Bi3O3(AsO4) (space group R3m) was studied in DFT (r2SCAN) (remark: without LO-TO splitting), where its highest phonon wavenumber at q = 0 (without LO–TO splitting) equals 773 cm⁻¹.
Ba5Tm8Zn4O21 (space group I4/m) was studied in DFT (r2SCAN), where its centre of the most intense infrared absorption band equals 284 cm⁻¹, its integrated intensity of the strongest infrared absorption band equals 5700 km/mol, its ΣI_IR equals 27028 km/mol and its highest infrared-active longitudinal optical mode frequency equals 613 cm⁻¹.